First-principles data

DFT-HSE06 run on VRhSb(110) surface (F4̄3m), 6.4 Å film finished: mean density of states in a window of roughly ±0.2 eV centred on E_F = 0.183 states/eV per atom, spin polarization near the Fermi level = -7.68 %, highest spin magnetic moment among all atomic sites = 2.085 Bohr magnetons
PBEsol+D3 run on beta-TeI, V_Te× (5-fold site), 24-atom cell (remark: doubtful: the k-points may have missed a band edge, or a crossing of bands) finished: calculated occupied-unoccupied gap = 0.038 eV
DFT-HSE06 run on CaO₂(001) surface (Immm), 6.8 Å film finished: ionization potential = 4.60 eV
PET-MAD-S 1.6 (machine-learned potential) run on ordered Ta₀.₂₅Nb₀.₇₅P (Cm), Zr_Ta (site 2 of 2), 1 in 4 finished: substitution energy = -0.84 eV
DFT (LDA) run on Pt₂CuIn (I4/mmm) finished: mean density of states in a window of roughly ±0.2 eV centred on E_F = 0.281 states/eV per atom, mean magnitude of the group velocity on the Fermi surface = 9.439 10⁵ m/s
DFT-PBEsol run on Ti4FeZn (P4/mmm), (110) surface, 10.4 Å film finished: work function φ = 4.17 eV
DFT-PBEsol run on CsRb2Ag3P2 (R-3m) finished: CBM effective mass = 0.31 mₑ
DFT-r2SCAN run on In2Ga2S3Te (Pm), Pb substituting for In (6-fold site), 1 in 8 finished: calculated largest energy gap near the Fermi level = 0.352 eV, calculated occupied-unoccupied gap = 0.295 eV
r²SCAN+D3(BJ) run on YGaAl₆N₈ (P4̄2m), V_N× (next to 3 Al and 1 Ga), 32-atom cell (remark: doubtful: the moment doesn't fit the electron count, so bands are partly filled on this k-mesh) finished: total magnetization of the cell = 0.852 Bohr magnetons, highest spin magnetic moment among all atomic sites = 0.059 Bohr magnetons
DFT (LDA) run on HfZr3Fe4Cu2 (P1) (remark: doubtful: it includes the strain energy of another functional's geometry) finished: enthalpy of mixing ΔH_mix from the C2/c end members Zr₂Fe₂Cu and Hf₂Fe₂Cu = 0.848 meV atom⁻¹
LAK run on PtPd₃Te₄Se₄ (Cm) finished: mean density of states in a window of roughly ±0.4 eV centred on E_F = 0.388 states/eV per atom
DFT-r2SCAN run on K₂LaO₆I (Fm3̄m), N_O, 4.17% N finished: total magnetization of the cell = 1 Bohr magnetons, highest spin magnetic moment among all atomic sites = 0.636 Bohr magnetons
DFT-r2SCAN run on ScInS₂(112̄0) surface (R3̄m), 5.5 Å film finished: ionization potential = 4.44 eV
r²SCAN+D3(BJ) run on AlSbSe₄ (C2/m), Seᵢ×, 36-atom cell, from the pure elements (remark: doubtful: it includes the strain energy of another functional's geometry) finished: energy of formation = 0.11 eV
SevenNet-l3i5 (machine-learned potential) run on Lu₄Hf₃O₁₂(010) surface (P1̄), 12.1 Å film finished: surface formation energy = 1.26 J/m2
DFT-r2SCAN run on Sc₂RuAl₃ (P6₃/mmc), Cd_Al, 16.7% Cd (remark: doubtful: the average over energy may be far from the value at the Fermi level itself, and can even change the other way) finished: mean density of states in a window of roughly ±0.4 eV centred on E_F = 0.599 states/eV per atom
DFT-PBEsol run on SrPdSb(100) surface (I4₁md), 4.5 Å film (remark: doubtful) finished: mean density of states in a window of roughly ±0.2 eV centred on E_F = 0.581 states/eV per atom
DFT-r2SCAN run on Li₃OsO₄ (C2/m) (remark: not the ground state) finished: unit cell dimension a = 9.753 Å, b = 2.938 Å, unit cell dimension c = 5.055 Å, crystallographic density D_x = 6.454 g/cm^3, average nearest-neighbor distance ⟨d_NN⟩ = 1.978 Å, angle β between the conventional lattice vectors a and c = 102.3 deg
r²SCAN+rVV10 run on Rb₂NiBr₄Cl₂(101) surface (I4/mmm), 11.6 Å film finished: CBM depth below vacuum = 5.85 eV
DFT (LDA) run on Ga₂AlNP₂ (Cm), In_Ga (site 1 of 4), 1 in 12 finished: calculated occupied-unoccupied gap = 0.000 eV
SevenNet-l3i5 (machine-learned potential) run on CaTa₂Ru₃ (P4/mmm) finished: volume = 17.4 A^3/atom
HSEsol run on RhSn₄ (C2/m), V_Rh×, 30-atom cell finished: mean density of states in a window of roughly ±0.4 eV centred on E_F = 0.358 states/eV per atom
DFT-r2SCAN run on orthorhombic CuGeO₃, Co_Cu, 1 in 6 (remark: not the ground state; doubtful: it includes the strain energy of another functional's geometry) finished: substitution energy = -0.53 eV
OFR2 run on Hf₂ZrNbN₄ (P4/mmm), V_N× (next to 4 Hf and 2 Zr), 32-atom cell, from the pure elements (remark: doubtful: it includes the strain energy of another functional's geometry) finished: energy of formation = 3.53 eV
DFT-PBEsol run on Ir2ZnAl (Fm-3m) finished: volume = 13.3 A^3/atom
DFT-r2SCAN run on Ga₂PBi (I4̄2d), P_Bi×, 32-atom cell finished: avg. 1NN radial relaxation around the defect (+ outward, − inward) = -0.233 Å, maximum host-atom displacement = 0.235 Å
DFT-r2SCAN run on In₃Se₄ (R3̄m), Ni_In (3-fold site), 1 in 12 finished: mean density of states in a window of roughly ±0.4 eV centred on E_F = 0.139 states/eV per atom, spin polarization near the Fermi level = -14.49 %, highest spin magnetic moment among all atomic sites = 1.317 Bohr magnetons
DFT-HSE06 run on Nb₂GaC MAX phase, S_C, 1 in 8 finished: mean density of states in a window of roughly ±0.4 eV centred on E_F = 0.356 states/eV per atom
AM05 run on ScI3, Lu substituting for Sc in a sheet, 1 in 8 finished: CBM depth below vacuum = 3.85 eV
DFT-r2SCAN run on LaTiSb₂ (P4/nmm), Ti_La×, 32-atom cell finished: mean density of states in a window of roughly ±0.4 eV centred on E_F = 0.725 states/eV per atom
DFT-HSE06 run on Zr4N (Cmce), (110) surface, 5.6 Å film finished: mean density of states in a window of roughly ±0.2 eV centred on E_F = 0.828 states/eV per atom
DFT-PBEsol run on Ba₂O(100) surface (P4/nmm), 10.1 Å film finished: work function φ = 2.09 eV